{"formula": "Si", "case": "vacancy–hydrogen complex (Vac(Si)–H(i)), charge -1, spin 1, about C3v symmetry, nucleus: Si with 3 Si at 2.34 to 2.37 Å, with the most spin, mean of 3 alike", "xc": "PBEsol on HSE06 geometries", "remark": "the ground state is unsure; the isotropic part lacks core polarization", "isotropic ²⁹Si hyperfine coupling a [MHz]": -190, "axial ²⁹Si hyperfine coupling b (A∥ = a + 2b) [MHz]": -14.4}
{"formula": "the gas-phase dissociation AlF3(NCMe) → AlF2(NCMe) + F", "case": "NCMe: acetonitrile", "xc": "B2GP-PLYP-D3(BJ)//ωB97X-D3(BJ)", "remark": "not checked against measurements", "bond dissociation energy at 0 K [eV]": 7.13}
{"formula": "pair of neutral Ti and La atoms in vacuum", "case": "lowest-energy state found, separate α and β spatial orbitals", "xc": "scalar-relativistic MP2", "remark": "less sure, as one determinant describes the pair poorly; unlike r2SCAN's", "net number of unpaired spins (2.2 Å apart)": 1}
{"formula": "gaseous InMe(dmae)", "case": "name: (2-dimethylaminoethoxo)(methyl)indium", "xc": "binary-encounter-Bethe (BEB) theory on Hartree-Fock orbitals with an ωB97M-V threshold", "remark": "not checked against measurements", "total electron-impact ionization cross section at 8 eV [Å²]": 0.319, "total electron-impact ionization cross section at 10 eV [Å²]": 0.756, "total electron-impact ionization cross section at 12 eV [Å²]": 1.49, "total electron-impact ionization cross section at 15 eV [Å²]": 3.06, "total electron-impact ionization cross section at 20 eV [Å²]": 7.06, "total electron-impact ionization cross section at 30 eV [Å²]": 13.3}
{"formula": "MoF6* + H* → MoF5* + HF* on Mo(110) predosed to 10.7 H per nm²", "case": "simulation cell of 1.12 nm² in the surface plane", "xc": "harmonic transition-state theory on r²SCAN+rVV10//rev-vdW-DF2", "remark": "the same calculation in rev-vdW-DF2 missed its lab check on clean surfaces' barriers; a bond is so stretched that an adsorbate may be little more than its pieces; an adsorbed state may be short-lived; a ligand has nearly left the adsorbed molecule; may be too fast, as any rise to the separated fragments isn't counted", "log10 of the forward rate constant in s⁻¹ (200 °C, per site at unit coverages)": -0.9, "log10 of the forward rate constant in s⁻¹ (300 °C, per site at unit coverages)": 1.4, "log10 of the forward rate constant in s⁻¹ (400 °C, per site at unit coverages)": 3.1}
{"formula": "clean TiN(100)", "case": "ordered monolayer of the phosphonic acid C2H7O3P (R-PO(OH)2 → RPO3H* + ½ H2, R = ethyl), 3.2 × 10¹⁴ molecules/cm², 2 per cell", "xc": "rev-vdW-DF2", "remark": "this kind of calculation missed its lab check", "monolayer thickness (from the uncoated surface's top atom to the molecules', not counting H) [Å]": 4.2}
{"formula": "amorphous InGaZnO4", "case": "In atom (neighbours O at 2.12, 2.16, 2.17, 2.25, 2.38 and 2.39 Å; nearest metal Zn at 3.20 Å; 4.92 Å from the defect) at an O vacancy (charge +1; the missing O was bonded to 1 Ga and 3 Zn; nearest metals Zn at 1.8 Å, Zn at 1.9 Å, Zn at 2.6 Å, Ga at 3.0 Å and In at 3.4 Å)", "xc": "r2SCAN", "remark": "not checked against measurements; a learned potential made the glass; this method's Ga and In couplings were 30 to 70% too small in two measured radicals; the isotropic part lacks core polarization; this form is never the stable one in HSE06", "isotropic ¹¹⁵In hyperfine coupling [MHz]": 63.4, "principal ¹¹⁵In hyperfine value (smallest in size) [MHz]": 62.9, "principal ¹¹⁵In hyperfine value (middle in size) [MHz]": 63.1, "principal ¹¹⁵In hyperfine value (largest in size) [MHz]": 64.2}
{"formula": "α-cristobalite SiO2(101) with 4.9 NH2 per nm²", "case": "band of the rock of NH2 bonded to Si (one mode per cell) at the reacting site before the step N-H* + SiMe3(NMe2) → N-SiMe3* + HNMe2, 1.6 nm² cell", "xc": "PBEsol", "remark": "not checked against measurements; one of several forms of this termination", "infrared intensity (per cell, field normal to the surface) [km/mol]": 0.0}